Compound; Case; Theory; Remark; Result
Si(100)-(2×1) with the dangling bond of every dimer atom saturated by one F; "surface Si atom (bonded to 3 Si, and to N of the adsorbate; 1.4 Å below the adsorbate-free surface's top heavy atom; one of 2 alike) beside reacted Zr(NMe2)4 (split into C4H12F2N2Zr (with F2 from the slab, with no bond to the surface) and 2 × C2H6N (on Si)), coverage 0.85 per nm²"; HSE06 ΔSCF on r2SCAN+rVV10 geometries; "its lab check passed, but had no case like this; other products may be lower"; "core-level Si 2p3/2 binding energy (from the vacuum level of the adsorbate-free surface, calibrated to one measured line) 106.29 eV; core-level Si 2p3/2 binding-energy shift (relative to the substrate's own line) 0.57 eV"
α-quartz SiO2(0001) with 9.7 F per nm²; "etch step (*O)SiF3 + Cl(g) → *O• + SiClF3(g) (Cl• breaking the last Si-O back bond, from the Si side; once the site has reacted with 1 HF), 1.44 nm² cell"; rev-vdW-DF2//r2SCAN+rVV10; not checked against measurements; desorption energy of the gaseous product 0.35 eV